Computed values

| crystal | case | theory | remark | lower bound on the uptake rate on Ru(0001) relative to that on SiOCH at 150 °C, as log10 | upper limit of log10 of the uptake rate on Ru(0001) over that on SiOCH at 150 °C |
|---|---|---|---|---|---|
| bare Ru(0001) against SiOCH (modelled by methylated amorphous SiO₂ with 2.8 Si-CH₃ and 1.4 OH per nm²) | initial uptake of (2,4-dimethylpentadienyl)(ethylcyclopentadienyl)ruthenium after the inhibitor butanal (100 Pa; a layer with a one-molecule gap in each cell wherever it stays), precursor supplied at 10 Pa | transition-state theory on rev-vdW-DF2//r2SCAN+rVV10 (no better than guessing on published processes) | this method missed its lab check on sticking probabilities; first steps on ideal surfaces, not a film's selectivity; one patch of a glass that a learned potential made; the limits are for a further step that takes 1 s or no time; the slab may have a lower form; this approach missed its lab check on selectivity; uptake on Ru(0001) may be too high; uptake on SiOCH may be too low | 7.9 | 9.4 |